| Formula | Symmetry | Case | Method | Result |
|---|---|---|---|---|
| CoAg₂Al₂(110) surface | I4mm, #107 | 14.6 Å film | GGA-PBEsol | density of states within about 0.2 eV of the Fermi level 0.512 states/eV per atom; spin polarisation near the Fermi level -12.81 %; largest spin moment on one atom 0.690 μB |
| ordered CdSe₀.₅Te₀.₅(100) surface | Pmn2₁, #31 | 8.9 Å film | bond-order (force field) | surface energy 0.64 J/m2 |
| Tl₂HgGeTe₄(100) surface | I-42m, #121 | 4.2 Å film | AM05 | computed smallest direct gap 0.832 eV |
| Ti₂Ni₄CdGa | P4/mmm, #123 | Zn_Ga center, 1 in 4 | SG4 | density of states within about 0.4 eV of the Fermi level 0.953 states/eV per atom |